First-principles data

| formula | system | theory | total DOS at the Fermi energy [states/eV per atom] |
|---|---|---|---|
| Ag2 Pd1 | (001) slab, about 9 Å thick ({110} on the underlying cubic axes), with Li for the outermost Ag | RPBE | 0.250 |